First-principles data

With DFT-PBE, we obtain for an Ag-on-Ni substitution (AgNi) in Ge2 Hf2 Ni1 Pt1 (#115) (1 out of 4) a calculated largest gap near EF of 0.266 eV and a calculated HOMO-LUMO gap of 0.000 eV.
Calculations on a two-dimensional (2D) nanosheet of Bi3 Sb1 Se1 Te5 (#8) (number of layers: 2) with r2SCAN+rVV10 yield an electron band mass of 0.11 m_e.
Calculations on a Bi-on-Ti substitution (BiTi) (site 2 of 2) in Hf1 O8 Ti2 W1 (#35) (1 out of 4) with DFT-PBE yield a unit cell dimension a of 6.807 Å, a cell parameter along the b axis of 6.817 Å, a c-axis length of 6.293 Å, a mean distance between the dopant and its 6 nearest neighbours of 2.298 Å and a lattice volume change on a per-atom basis of 5.957 %.
Calculations on Sr2HfTiO6 (P4/mmm) with r2SCAN+rVV10 yield an average volume per atom of 13 Å^3/atom.
With PBE+D4, we obtain for the (11-20) face of ordered Ga0.5Al0.5As (#156) (6.0 Å thick film) (remark: doubtful: it includes the strain energy of another functional's geometry) a surface energy per unit area of 0.9 J/m².
Calculations on a neutral S-on-Pb antisite (SPb) (next to 6 S) in Pb3 S5 Se1 Sn3 (#8) (supercell of 36 atoms) with r2SCAN0 (remark: doubtful) yield a calculated largest gap near EF of 0.625 eV and a calculated HOMO-LUMO gap of 0.625 eV.
With PET-OMAD-S (machine-learned potential), we obtain for the (111) face of germanium (6.6 Å thick hydrogen-passivated film) a surface energy γ relative to the bulk crystal and gas-phase H2 of 0.273 J/m².
With rev-vdW-DF2, we obtain for a two-dimensional (2D) nanosheet of Hf1 Pt1 S4 (#10) (layer number N = 1) (remark: doubtful: the cell's symmetry or starting geometry may have kept it from a lower structure) an E_vac − E_CBM of 5.4 eV.
Calculations on Bi1 Na1 Se2 (#227) with MACE-MPA-0 (machine-learned potential) yield an average volume per atom of 28 Å^3/atom.
Calculations on ordered Mg0.75Cd0.25S (#221) with DFT-PBE yield an average volume per atom of 19 Å^3/atom.
With DFT-PBEsol, we obtain for a neutral Ta-on-Ga antisite (TaGa) in langasite-type Sr3Ga3Si2TaO14 (supercell of 46 atoms) (remark: doubtful: the moment doesn't fit the electron count, so bands are partly filled on this k-mesh) a total spin magnetic moment of the cell of 0.993 μB and a maximum local spin moment of 0.279 μB.
With SevenNet-l3i5 (machine-learned potential), we obtain for the (110) face of B1 Ca3 N3 (#123) (7.6 Å thick film) a surface energy per unit area of 0.5 J/m².